Calculated properties

## O₇Pt₃Zn (R3̄, rhombohedral), temperature: 300, mass of: Pt, mass: 58.7
Boltzmann equation in r²SCAN, with Pt's mass set to 58.7 results
coherence fraction κ_C/(κ_P + κ_C) at 300 K from r2SCAN BTE calculations with one element's mass modified: 1.27 %
four-phonon scattering fraction for heat-carrying modes at 300 K from the Boltzmann transport equation with r2SCAN and an altered atomic mass for one element: 6.1 %
mean free path above which phonons carry half of the heat at 300 K (Boltzmann transport equation, r²SCAN, altered mass for one element): 263.7 nm
r2SCAN phonon thermal conductivity in the a direction at 300 K from Boltzmann transport theory with one element's mass artificially altered: 49.13 W/m-K
r2SCAN lattice thermal conductivity κ_lat in the b direction at 300 K from the Boltzmann transport equation with one element's mass altered: 49.13 W/m-K
lattice thermal conductivity along the c axis at 300 K (BTE, r2SCAN, one element's mass modified): 8.64 W/m-K

## AgInTeSe (I212121), temperature: 300, mass of: Se, mass: 127.6
Boltzmann equation in r²SCAN, with Se's mass set to 127.6 results
coherence fraction κ_C/(κ_P + κ_C) at 300 K from r2SCAN BTE calculations with one element's mass modified: 10.49 %
four-phonon scattering fraction for heat-carrying modes at 300 K from the Boltzmann transport equation with r2SCAN and an altered atomic mass for one element: 29.8 %
mean free path above which phonons carry half of the heat at 300 K (Boltzmann transport equation, r²SCAN, altered mass for one element): 33.6 nm
r2SCAN phonon thermal conductivity in the a direction at 300 K from Boltzmann transport theory with one element's mass artificially altered: 0.88 W/m-K
r2SCAN lattice thermal conductivity κ_lat in the b direction at 300 K from the Boltzmann transport equation with one element's mass altered: 0.91 W/m-K
lattice thermal conductivity along the c axis at 300 K (BTE, r2SCAN, one element's mass modified): 0.93 W/m-K

## HfNb₃O₆ (R3̄, rhombohedral), temperature: 300, grain: 50, mass of: Hf, mass: 48.0
Boltzmann equation in r²SCAN, with Hf's mass set to 48 results
coherence fraction κ_C/(κ_P + κ_C) at 300 K from r2SCAN BTE calculations with one element's mass modified: 1.84 %
four-phonon scattering fraction for heat-carrying modes at 300 K from the Boltzmann transport equation with r2SCAN and an altered atomic mass for one element: 2.1 %
mean free path above which phonons carry half of the heat at 300 K (Boltzmann transport equation, r²SCAN, altered mass for one element): 137.4 nm
r2SCAN phonon thermal conductivity in the a direction at 300 K from Boltzmann transport theory with one element's mass artificially altered: 13.94 W/m-K
r2SCAN lattice thermal conductivity κ_lat in the b direction at 300 K from the Boltzmann transport equation with one element's mass altered: 13.94 W/m-K
lattice thermal conductivity along the c axis at 300 K (BTE, r2SCAN, one element's mass modified): 16.30 W/m-K

## CsN₂V (Fd3̄m, cubic), temperature: 300, mass of: Cs, mass: 265.8
Boltzmann equation in r²SCAN, with Cs's mass set to 265.8 results
coherence fraction κ_C/(κ_P + κ_C) at 300 K from r2SCAN BTE calculations with one element's mass modified: 13.09 %
four-phonon scattering fraction for heat-carrying modes at 300 K from the Boltzmann transport equation with r2SCAN and an altered atomic mass for one element: 14.4 %
mean free path above which phonons carry half of the heat at 300 K (Boltzmann transport equation, r²SCAN, altered mass for one element): 6.1 nm
r2SCAN phonon thermal conductivity in the a direction at 300 K from Boltzmann transport theory with one element's mass artificially altered: 8.29 W/m-K
r2SCAN lattice thermal conductivity κ_lat in the b direction at 300 K from the Boltzmann transport equation with one element's mass altered: 8.29 W/m-K
lattice thermal conductivity along the c axis at 300 K (BTE, r2SCAN, one element's mass modified): 8.29 W/m-K

## AlAsO₆Sn (P312, trigonal), temperature: 300, mass of: Al, mass: 75.0
Boltzmann equation in r²SCAN, with Al's mass set to 75 results
coherence fraction κ_C/(κ_P + κ_C) at 300 K from r2SCAN BTE calculations with one element's mass modified: 0.80 %
four-phonon scattering fraction for heat-carrying modes at 300 K from the Boltzmann transport equation with r2SCAN and an altered atomic mass for one element: 1.9 %
mean free path above which phonons carry half of the heat at 300 K (Boltzmann transport equation, r²SCAN, altered mass for one element): 110.4 nm
r2SCAN phonon thermal conductivity in the a direction at 300 K from Boltzmann transport theory with one element's mass artificially altered: 30.18 W/m-K
r2SCAN lattice thermal conductivity κ_lat in the b direction at 300 K from the Boltzmann transport equation with one element's mass altered: 30.18 W/m-K
lattice thermal conductivity along the c axis at 300 K (BTE, r2SCAN, one element's mass modified): 30.41 W/m-K

## ordered Ga₀.₂Al₀.₈As (Cmc2₁, orthorhombic), temperature: 300, mass of: Ga, mass: 27.0
Boltzmann equation in r²SCAN+rVV10, with Ga's mass set to 27 results
coherence fraction κ_C/(κ_P + κ_C) at 300 K from r2SCAN BTE calculations with one element's mass modified: 1.14 %
four-phonon scattering fraction for heat-carrying modes at 300 K from the Boltzmann transport equation with r2SCAN and an altered atomic mass for one element: 17.3 %
mean free path above which phonons carry half of the heat at 300 K (Boltzmann transport equation, r²SCAN, altered mass for one element): 321.6 nm
r2SCAN phonon thermal conductivity in the a direction at 300 K from Boltzmann transport theory with one element's mass artificially altered: 55.07 W/m-K
r2SCAN lattice thermal conductivity κ_lat in the b direction at 300 K from the Boltzmann transport equation with one element's mass altered: 67.65 W/m-K
lattice thermal conductivity along the c axis at 300 K (BTE, r2SCAN, one element's mass modified): 66.92 W/m-K

## Cu₂S₃SiTeZn (Cm, monoclinic), temperature: 300, mass of: S, mass: 127.6
Boltzmann equation in r²SCAN, with S's mass set to 127.6 results
coherence fraction κ_C/(κ_P + κ_C) at 300 K from r2SCAN BTE calculations with one element's mass modified: 2.19 %
four-phonon scattering fraction for heat-carrying modes at 300 K from the Boltzmann transport equation with r2SCAN and an altered atomic mass for one element: 11.9 %
mean free path above which phonons carry half of the heat at 300 K (Boltzmann transport equation, r²SCAN, altered mass for one element): 85.1 nm
r2SCAN phonon thermal conductivity in the a direction at 300 K from Boltzmann transport theory with one element's mass artificially altered: 5.82 W/m-K
r2SCAN lattice thermal conductivity κ_lat in the b direction at 300 K from the Boltzmann transport equation with one element's mass altered: 4.52 W/m-K
lattice thermal conductivity along the c axis at 300 K (BTE, r2SCAN, one element's mass modified): 5.15 W/m-K

## delafossite AlCuO₂ (R3̄m, rhombohedral), temperature: 300, mass of: Cu, mass: 27.0
Boltzmann equation in r²SCAN, with Cu's mass set to 27 results
coherence fraction κ_C/(κ_P + κ_C) at 300 K from r2SCAN BTE calculations with one element's mass modified: 0.31 %
four-phonon scattering fraction for heat-carrying modes at 300 K from the Boltzmann transport equation with r2SCAN and an altered atomic mass for one element: 8.5 %
mean free path above which phonons carry half of the heat at 300 K (Boltzmann transport equation, r²SCAN, altered mass for one element): 59.3 nm
r2SCAN phonon thermal conductivity in the a direction at 300 K from Boltzmann transport theory with one element's mass artificially altered: 58.96 W/m-K
r2SCAN lattice thermal conductivity κ_lat in the b direction at 300 K from the Boltzmann transport equation with one element's mass altered: 58.96 W/m-K
lattice thermal conductivity along the c axis at 300 K (BTE, r2SCAN, one element's mass modified): 81.81 W/m-K